Calculated properties

Compound & System & Functional & Remark & Energy above the monoclinic phase [meV per formula unit] \\
\hline
lanthanum and vanadium co-doped tetragonal-phase ZrO$_{2}$ (P42/nmc), at 6.25% and 6.25% of cation sites, respectively & stress-free, one quasi-random Zr28La2V2O64 cell & DFT-r2SCAN & the same calculation in r2SCAN+rVV10 missed its lab check & -12.7 \\